Calculated properties

Within r²SCAN+rVV10, BaBiF (space group P4/nmm) is found to have a least plasma energy over polarisations of 0.46 eV, a ratio of the second-greatest to the greatest of the three principal plasma energies of 1, a share of sunlight that a flat surface absorbs of 36 %, a transmittance of daylight through a film 200 nm thick of 1 %, a plasmonic quality −ε1/ε2 at 555 nm of 0.81 and a reflectance at 555 nm of 61 %.